Calculated properties

| Crystal | System | Method | Remark | Final translational energy E_f of scattered Ar [eV] | Fraction of incident energy retained by the reflected Ar [%] |
|---|---|---|---|---|---|
| clean W(110) surface | one impact of a neutral 50 eV Ar atom, incident along the normal, on a line that passes 1.57 Å from W at the top and 1.69 Å from W at the top, slab at 0 K | PBEsol molecular dynamics | not checked against measurements; one trajectory, not a mean | 13.29 | 26.6 |